Crystal  Symmetry  Method  Result
Cs5AuSeI2  P4/nmm  HSE06  calculated E_g (direct) 2.34 eV
potassium yttrium sulfide KYS2  R-3m  HSE06  calculated E_g (direct) 4.10 eV
LaVO4 (lanthanum orthovanadate)  P6222  PBE  calculated E_g (direct) 3.33 eV
sodium calcium lutetium fluoride NaCaLuF6  P3  PBE0  calculated E_g (direct) 10.45 eV; density 5.39 g/cm^3; decomposition energy (negative if stable) 0 meV atom⁻¹